Calculated properties

ScIrCu (Cmcm) by r²SCAN+D3(BJ)-ATM → volume 16 Å3/atom